Simulation summary

GaAl3P3Sb (P3m1) | PBEsol | calculated gap between filled and empty levels 0.000 eV
PbC2N2S2 (No. 15), neutral antisite nitrogen on the sulfur sublattice (N_S), 28 atoms/cell | HISS | calculated gap between filled and empty levels 2.208 eV | net spin moment of the cell 1 μB | largest spin moment on one atom 0.301 μB